a-In–Ga–Zn–O with cation ratio In:Ga:Zn = 2:1:1, metal atom (of those within 4 Å) whose 1s level changes most at an O vacancy (charge +2) | r²SCAN (remark: such values missed their lab check; a learned potential made the glass; most sites include a lasting rearrangement of the glass) | mean absolute ⁷¹Ga quadrupolar coupling constant C_Q over 5 sites where that atom is Ga: 25.6 MHz | lowest absolute value of e²qQ/h (C_Q) for ⁷¹Ga among 5 such sites occupied by gallium: 12.1 MHz | largest absolute ⁷¹Ga NQCC (C_Q) across 5 sites where that atom is Ga: 39.6 MHz | standard deviation (1σ) of the magnitude of the ⁷¹Ga quadrupolar coupling constant C_Q over 5 sites where that atom is Ga: 12.5 MHz
amorphous Ga2O3, nearest metal to an H on metal at an O vacancy holding one H (charge -1; with two electrons trapped on metals) | r²SCAN (remark: such values missed their lab check; a learned potential made the glass; some sites aren't minima in HSE06; some sites include a lasting rearrangement of the glass) | mean absolute ⁷¹Ga quadrupolar coupling constant C_Q over 24 sites where that atom is Ga: 25.1 MHz | lowest absolute value of e²qQ/h (C_Q) for ⁷¹Ga among 24 such sites occupied by gallium: 11.3 MHz | largest absolute ⁷¹Ga NQCC (C_Q) across 24 sites where that atom is Ga: 47.2 MHz | standard deviation (1σ) of the magnitude of the ⁷¹Ga quadrupolar coupling constant C_Q over 24 sites where that atom is Ga: 9.0 MHz | site-averaged size of the nuclear quadrupole coupling constant C_Q of ⁷¹Ga over 7 sites with 3 O and 1 H neighbors: 23.7 MHz | site-averaged size of the nuclear quadrupole coupling constant C_Q of ⁷¹Ga over 16 sites with 4 O and 1 H neighbors: 25.4 MHz
amorphous InGaZnO4 of low density (5.53 g/cm³), metal atom (of those within 4 Å) whose 1s level changes most at interstitial H (charge +1) | r²SCAN (remark: such values missed their lab check; a learned potential made the glass; some sites include a lasting rearrangement of the glass) | mean absolute ⁷¹Ga quadrupolar coupling constant C_Q over 12 sites where that atom is Ga: 18.5 MHz | lowest absolute value of e²qQ/h (C_Q) for ⁷¹Ga among 12 such sites occupied by gallium: 8.9 MHz | largest absolute ⁷¹Ga NQCC (C_Q) across 12 sites where that atom is Ga: 29.0 MHz | standard deviation (1σ) of the magnitude of the ⁷¹Ga quadrupolar coupling constant C_Q over 12 sites where that atom is Ga: 5.1 MHz | mean absolute value of the quadrupole coupling C_Q of ⁷¹Ga at the 9 sites bonded to 4 O atoms: 17.5 MHz | mean absolute value of the quadrupole coupling C_Q of ⁷¹Ga at the 3 sites bonded to 5 O atoms: 21.5 MHz
amorphous Ga-Zn oxide (Ga:Zn = 1:5), metal atom (of those within 4 Å) whose 1s level changes most at interstitial H (charge +1) | HSE06 on r²SCAN geometries (remark: such values missed their lab check; a learned potential made the glass; some sites include a lasting rearrangement of the glass) | largest absolute ⁷¹Ga NQCC (C_Q) across 6 sites where that atom is Ga: 24.1 MHz | standard deviation (1σ) of the magnitude of the ⁷¹Ga quadrupolar coupling constant C_Q over 6 sites where that atom is Ga: 3.1 MHz